Calculated properties

Q: What does TASK give for a (100)-oriented surface of tetragonal NbGeAs in P4/nmm, no. 129 (thickness t = 10.7 Å)?
A: The work function Φ is 4.1 eV.

Q: What does PBEsol+D3(BJ) give for monoclinic Cs3GaAs2 in C2/c, no. 15?
A: The calculated band gap Eg is 1.2 eV.

Task: estimate the PBEsol result for Ti2Co3Ir2Pt in C2/m.
Answer: polycrystalline longitudinal sound velocity 5.923 km s⁻¹, transverse elastic wave velocity in the polycrystal 3.387 km s⁻¹ and Debye temperature from elastic wave velocities 478.5 K

Q: What does r2SCAN give for orthorhombic Ta4TiNb4 in Fmmm, no. 69?
A: The density of states within about 0.4 eV of the Fermi energy is 1.388 states/eV per atom and the energy of mixing ΔE_mix (reference states: Ta5Nb4 and Ti5Nb4, both in space group Fmmm) is 10.51 meV per atom.

Task: estimate the LDA result for Bi substituting for Si in α-quartz SiO2 in P3221 (1 in 9).
Answer: cell spin magnetic moment 1 μ_B and maximum local spin moment 0.198 μ_B

Task: estimate the MACE-MPA-0 (machine-learned potential) result for Ba2ScTiO6 in Fm-3m.
Answer: polycrystalline longitudinal sound velocity 6.425 km s⁻¹, transverse elastic wave velocity in the polycrystal 3.483 km s⁻¹ and Debye temperature from elastic wave velocities 480.8 K

Q: What does r2SCAN give for a (100)-oriented surface of tetragonal ScCoC2 in P4/nmm, no. 129 (thickness t = 5.0 Å)?
A: The work function Φ is 4.0 eV.

Task: estimate the rev-vdW-DF2 result for rhombohedral H3SeBr in R3m, no. 160 (remark: doubtful: it relaxed to a cell whose proportions differ from the given one's by over 8%).
Answer: calculated band gap Eg 3.9 eV

Q: What does BEEF-vdW give for a (001)-oriented surface of orthorhombic HfW2TiO8 in Immm, no. 71 (thickness t = 3.4 Å)?
A: The density of states within about 0.2 eV of the Fermi energy is 0.595 states/eV per atom.

Task: estimate the PET-OMat-S (machine-learned potential) result for monoclinic Ti2V6C4AsP3 in Cm, no. 8.
Answer: bulk elastic modulus 198 GPa

Q: What does N12 give for a (10-10)-oriented surface of hexagonal Nb3CN2 in P-62m, no. 189 (thickness t = 8.9 Å)?
A: The work function Φ is 3.6 eV.

Q: What does PET-OMAD-S (machine-learned potential) give for orthorhombic HfNb2B4 in Immm, no. 71?
A: The formation energy is -0.9 eV per atom.

Q: What does r2SCAN give for a (010)-oriented surface of monoclinic Mg2Zn2Se3Te in Cm, no. 8 (thickness t = 4.2 Å)?
A: The conduction band minimum below the vacuum level is 3.0 eV.

Q: What does r2SCAN give for a neutral v_Ru center (site 3 of 4) in tetragonal Ta2WRu9 in P4/mmm, no. 123 (supercell size: 48 atoms, reference: pure elements)?
A: The E_form is 2.6 eV.

Task: estimate the PET-OMat-S (machine-learned potential) result for a (101)-oriented surface of tetragonal Ba4Sr4Ca5 in I4/m, no. 87 (thickness t = 5.5 Å).
Answer: γ_surf 0.3 J/m2

Q: What does r²SCAN+rVV10 give for tetragonal CrCo2Zn2 in I4/mmm, no. 139?
A: The density of states within about 0.4 eV of the Fermi energy is 0.672 states/eV per atom.